AlSb (aluminum antimonide), Siᵢ by DD-RSH-CAM (remark: a lower state may be missing; a further charge may be stable; this method missed its lab check) -> upper limit of the stable charge-state range 2 e, lowest stable charge state -2 e
hydroxylated α-cristobalite SiO₂(101) (single silanols, 4.9 OH/nm²), N atom (in C9H23HfN3; bonded to 2 C and Hf) of the adsorbed product of the step O-Hf(NEtMe)3* + H → O-Hf(NEtMe)2(NMeCHMe)* + H2 (earlier: Hf(NEtMe)4 binds at O-H and loses NEtMe as HNEtMe), adsorption density 0.61 nm⁻² by PBEsol ΔSCF on r2SCAN+rVV10 geometries (remark: not checked against measurements; the product may have lower forms) -> nitrogen 1s core-level shift (CLS) from the N site with 2 C and one Hf as nearest neighbours in an isolated Hf(NEtMe)4 molecule -0.11 eV
polar Pca2₁ phase of ZrO₂ with 3.12 cat.% Sr and compensating vacancies on 1.56% of O sites, (001)-oriented film, ε = +2% (biaxial), one Zr₃₁SrO₆₃ special quasirandom structure, monodomain, x1 along the long cell axis, x3 along P referenced to fluorite by r2SCAN+rVV10 (remark: not checked against measurements) -> elastic stiffness C11 243 GPa, elastic stiffness C22 339 GPa, elastic stiffness C33 329 GPa, elastic stiffness C23 102 GPa, elastic stiffness C13 71 GPa, elastic stiffness C12 71 GPa
initially bare RuAl(110), after adsorbing 12.0 I per nm², reaction I(g) → I(surface), 1.00 nm² cell by rev-vdW-DF2//r2SCAN+rVV10 (remark: r2SCAN+rVV10 missed its lab check; a rebuilt layer, which a real surface needn't reach; r2SCAN+rVV10's magnetism here may be an artefact) -> average reaction energy from zero to this coverage -2.30 eV
gas-phase reaction AlH2(Me-amd) → AlH(CH3NC(CH2)NCH3) + H2, Me-amd: N,N'-dimethylacetamidinate by r2SCAN+rVV10//PBE0-D3(BJ) (remark: the same calculation in ωB97M-V missed its lab check on main-group barriers) -> activation enthalpy at 298 K (one step) 193.6 kJ mol⁻¹
CH₃CH₂OH/Cu(111) by detailed balance with unit sticking on r2SCAN+rVV10//rev-vdW-DF2 (remark: the same calculation in rev-vdW-DF2 missed its lab check on binding energies) -> log10 of the desorption rate constant in s⁻¹ at 200 °C 9.4, log10 of the desorption rate constant in s⁻¹ at 300 °C 10.5, log10 of the desorption rate constant in s⁻¹ at 400 °C 11.2
non-crystalline InGaZnO₄ formed by cooling at 270 kelvin per picosecond, O atom (bonded to 1 In and 2 Zn; to 1 In, 1 Ga and 2 Zn without the defect; 3.06 Å from the defect) at an O vacancy (charge +2; the missing O was bonded to 1 In, 1 Ga and 1 Zn; nearest metals In at 2.6 Å, Zn at 2.7 Å, Zn at 2.8 Å, Ga at 2.9 Å and In at 3.1 Å) by r2SCAN meta-GGA (remark: not checked against measurements; a learned potential made the glass; includes a lasting rearrangement of the glass; without the cell's charged background, about 0.2 eV higher per unit of positive charge; with the core hole its sign may differ) -> initial-state O 1s core-level shift (CLS) from the mean O binding energy in the defect-free film 0.02 eV, O 1s BE shift (initial state only, same atom, defective minus pristine) 0.15 eV
NbP (niobium phosphide) (space group I4₁md), free-standing 1.17 nm thick (100) film, thickness 7 ML, temperature 300 K, current direction [001] by PBEsol + non-self-consistent spin-orbit coupling on rescaled r2SCAN geometries (remark: not checked against measurements; functionals differ widely on its moments; very sensitive to the Fermi level) -> ballistic conductance per width G/W at -0.2 eV relative to the Fermi level 2.55 G₀/nm, ballistic conductance per width G/W at -0.1 eV relative to the Fermi level 2.24 G₀/nm, ballistic conductance per width G/W at +0.1 eV relative to the Fermi level 1.98 G₀/nm, ballistic conductance per width G/W at +0.2 eV relative to the Fermi level 2.66 G₀/nm
m-hafnium oxide, N_O, 3-coordinate O site, mean O–Hf bond length 2.08 Å, spin-only moments 1 μB (charge +4) and 0 μB (charge +3), charge +3 in a higher-lying local minimum by r2SCAN meta-GGA (remark: it has rearranged away from the named sites; one charge is never the lowest (negative U); other motions may carry the capture; from an extrapolated curve; such barriers missed their lab check, and real ones can be far lower) -> Marcus barrier for electron capture in charge state +4 0.66 eV
gaseous CH2F2, name: difluoromethane by binary-encounter-Bethe (BEB) theory on Hartree-Fock orbitals with an ωB97M-V threshold (remark: not checked against measurements; its ionization threshold is unsure) -> peak position of the electron-impact ionization cross section 112 eV
LaGaBi2 (space group P6/mmm), r2SCAN structure by r2SCAN meta-GGA (remark: without dispersion, so weakly bound layers or chains may lie too far apart) -> average Fermi velocity 7.52 ×10⁵ m/s
H-doped Σ7 (321)[1̄11] symmetric tilt grain boundary in fcc Rh, interstitial site of lowest energy, 1 impurity atom per 0.81 nm² by r2SCAN meta-GGA (remark: this method missed its lab check) -> segregation energy relative to an interstitial site in bulk Rh (negative = favorable segregation) -0.27 eV
aqueous [Cu(C5H7O2)(H2O)], distorted T-shaped, singlet, ligand bound by 2 carbonyl O; ligand, in any protonation state: acetylacetonate by ωB97M-V/SMD//B3LYP-D4 with no outer waters -> intrinsic atomic orbital partial charge on copper 0.74 e, intrinsic atomic orbital charge on the acetylacetonate ligand -0.83 e, net IAO charge on the coordinated water molecule 0.09 e, maximum hydrogen IAO charge 0.440 e
As• defect bonded to one each of Al, Ga and In near the Al₂O₃/In₀.₅Ga₀.₅As(001) (As-terminated) interface, 1.1 Å into the In0.5Ga0.5As from interface 1, the upper As-terminated (001) face of In0.5Ga0.5As against Al2O3, total charge 0, reaction: among the atoms of As• + HF, a step that breaks F-H and forms As-H by HISS (remark: one path at one site in one model; not checked against measurements) -> energy of the reaction-path starting point relative to the neutral dangling bond and HF at infinite separation 0.17 eV, energy of the final state with respect to the neutral dangling bond plus free HF -0.64 eV, reaction energy ΔEr with non-interacting reactants and non-interacting products 0.96 eV
reaction Si(CH3)3(OC(CF3)(CHC(CF3)(O)))* → hfac* + Si(CH3)3* on Ir(111), hfac: hexafluoroacetylacetonate by optB88-vdW//rev-vdW-DF2 (remark: not checked against measurements) -> surface reaction energy ΔE, each adsorbate in its own cell 0.09 eV
the gas-phase reaction Ga(NEtMe)3 + HF → GaF(NEtMe)2 + HNEtMe by transition-state theory on ωB97M-V//PBE0-D3(BJ) (remark: not checked against measurements; the reactants first form a complex; the barrier from the reactants' complex may be much higher; at the collision or kT/h limit) -> log10(k_obs/s⁻¹) under pseudo-first-order conditions, 100 Pa co-reactant, 200 °C 6.9
the gas-phase reaction SnCl3(NHiPr) → SnCl3(NH2) + propene by ωB97M-V//PBE0-D3(BJ) (remark: not checked against measurements) -> ΔrH(298 K) 72.4 kJ mol⁻¹, reaction Gibbs free energy at 298 K and 1 bar 15 kJ mol⁻¹, reaction Gibbs free energy at 500 K and 1 bar -25 kJ mol⁻¹, reaction Gibbs free energy at 700 K and 1 bar -65 kJ mol⁻¹
first transition state in the aqueous cleavage of the Si-O bond of Si(OSiH3)3-OH (a cluster model of SiO2) by F⁻ with NH4⁺, 3 further explicit waters, etchant at 1 mol/L, its parts already together, associative path; at this point: Si-F forms by B3LYP-D4/C-PCM -> Si–O distance to the leaving group 1.648 angstrom, magnitude of the imaginary vibrational frequency 142 cm^-1, d(Si–F) of the forming bond 2.226 angstrom, ∠(incoming group···central atom–leaving group) 83 degrees
wurtzite CoO(0001) with 5.7 bridging OH per nm² (a model of cobalt's native oxide), ethanol adsorbed, 1.40 nm² cell by r2SCAN+rVV10 (remark: includes a rearrangement of the surface) -> change in the surface-normal dipole moment per cell on adsorption, positive if its positive end is on the vacuum side 0.13 e Å, zero-point vibrational energy correction to E_ads 0.01 eV
surface decomposition of CH₂CHCH* to CHCHCH* + H* on the Si termination of NiSi₂(111) by RPBE//rev-vdW-DF2 (remark: not checked against measurements) -> surface reaction energy ΔE, each adsorbate in its own cell 0.43 eV
Cu2O(100) with 5.6 bridging OH per nm² (a model of copper's native oxide), reaction butanal → C4H7O* + H* (by C-H scission), 1.43 nm² cell by r2SCAN+rVV10 (remark: this method missed its lab check on barriers) -> barrier height measured from the adsorbed state 1.45 eV, energy of the transition state with respect to the separated reactants 0.70 eV
Mg/Ti co-substituted wurtzite AlN with cation-site fractions of 8.33% Mg and 8.33% Ti, (0001) layer biaxially strained by +2%, one Al₄₀Mg₄Ti₄N₄₈ quasirandom cell, no configurational averaging by r2SCAN meta-GGA (remark: the same calculation in r2SCAN+rVV10 missed its lab check) -> ion-clamped dielectric constant perpendicular to c 4.62, optical dielectric constant along the c-axis 4.93
AlN(0001), with NH2 on three in four of the top Al atoms and NH3 on the rest, reaction N-H* + Mo(NtBu)2(NMe2)2 → N-Mo(NtBu)2(NMe2)* + HNMe2 (Mo(NtBu)2(NMe2)2 = bis(tert-butylimido)bis(dimethylamido)molybdenum), 1.00 nm² cell by optB88-vdW//r2SCAN+rVV10 (remark: r2SCAN+rVV10 missed its lab check on barriers; a lower path may exist; crowded by its periodic images; the polar slab has an unscreened field) -> barrier height measured from the adsorbed state 1.35 eV
In-Ga-O in the amorphous phase (In:Ga at. ratio 3:1), O atom (bonded to 3 In and 1 Ga; 3.25 Å from the defect) at an O vacancy holding one H (charge +1; as H on metal; the missing O was bonded to 4 In; nearest metals In at 2.1 Å, In at 2.2 Å, In at 2.3 Å, In at 3.0 Å and Ga at 3.3 Å) by HSE06 on r2SCAN geometries (remark: such values missed their lab check; a learned potential made the glass) -> ¹⁷O quadrupole coupling C_Q (eQV_zz/h) 2.13 MHz
isolated neutral Nb–Os diatomic system, lowest electronic state found, classical scattering, repulsive part of the potential, vs. center-of-mass energy by scalar-relativistic r2SCAN (remark: not checked against measurements) -> momentum-transfer cross section at 100 eV 4.69 Å², momentum-transfer cross section at 300 eV 3.23 Å², momentum-transfer cross section at 1000 eV 1.93 Å², momentum-transfer cross section at 3000 eV 1.08 Å²
the aqueous oxidation of the Si-Si bond of SiH2(OH)-Si(SiH3)(GeH3)2 (a cluster model of SiGe) by H2O2, 3 further explicit waters, etchant at 1 mol/L, multistep oxidation by ωB97M-V/SMD//B3LYP-D4 (remark: this method missed its lab check) -> E_elec(PC) rel. to isolated reactants -546.6 kJ mol⁻¹
L12 LuGa₃ by r2SCAN meta-GGA (remark: not checked against measurements) -> squared Drude plasma energy 56.6 eV²
amorphous In2O3, In atom (bonded to 5 O; 2.74 Å from the defect) at an O vacancy holding one H (charge +1; as H on metal; the missing O was bonded to 3 In; nearest metals In at 1.6 Å, In at 2.2 Å, In at 2.4 Å, In at 3.1 Å and In at 3.8 Å) by r2SCAN meta-GGA (remark: such values missed their lab check, which had only other elements; a learned potential made the glass; includes a lasting rearrangement of the glass) -> C_Q(¹¹⁵In) -140 MHz, η (EFG) 0.21
F on O's site in amorphous In-Ga-Zn oxide (In:Ga:Zn = 1:2:1), at an O site originally bonded to Zn at 1.87 Å, Zn at 1.91 Å, In at 1.99 Å, Fermi level at the conduction band minimum, against ½F2 and ½O2 by HSE06 (relaxed in HSE06) (remark: a learned potential made the glass; not checked against measurements; one site in one model; the ion has left its site, so it's more like an interstitial near a neutral vacancy; includes a lasting rearrangement of the glass) -> formation energy at charge -1 -0.23 eV
Si-terminated bare CoSi₂(111) surface (outermost trilayer Si-Co-Si), Cl atom (in Cl3Hf; bonded to Hf, and to Si of the surface; one of 2 alike) of reacted HfCl4 (split into Cl3Hf (on Co and Si) and Cl (on Co and Si)), adsorption density 0.91 nm⁻² by PBEsol ΔSCF on r2SCAN+rVV10 geometries (remark: its lab check passed, but had no case like this; other products may be lower) -> binding energy of the Cl 2p3/2 photoemission line (zero at the Fermi level, calibrated using one measured line) 198.85 eV
H₃O⁺-assisted cleavage of the Si–O bond by H₃PO₄ in water for the SiF₃-OSi(OH)₃ cluster model of SiO₂, 3 more waters included explicitly, 1 mol dm⁻³ etchant with its components already associated, proceeds associatively, not by the lowest path found by ωB97M-V/C-PCM//B3LYP-D4 (remark: this method missed its lab check) -> Gibbs free energy of activation ΔG‡ at 25 °C for the greatest climb from the reactants or any previously reached minimum 65.0 kJ mol⁻¹
a-Si₃N₄ with 4.3 NH₂/nm² and 4.3 NH/nm², reaction [C5H7O2]* + HfCp(OMe)3 → OMe* + [C5H7O2]Hf(C5H5)(OMe)2 (HfCp(OMe)3 = (cyclopentadienyl)trimethoxohafnium) at a full inhibitor layer of acetylacetone (enol) (bound by Hacac + NH2* → C5H7O2* + NH3; 3.4 per nm²), less one molecule per cell,, supercell area of 1.16 nm² by r2SCAN+rVV10 (remark: an unconfirmed saddle; one patch of a glass that a learned potential made; the slab has a lower form) -> shorter of the two Hf-O distances involved in the reaction at the transition state 2.17 angstrom, longer of the two Hf-O distances involved in the reaction at the transition state 3.29 angstrom, shorter of the two O-Si distances involved in the reaction at the transition state 1.85 angstrom, longer of the two O-Si distances involved in the reaction at the transition state 2.59 angstrom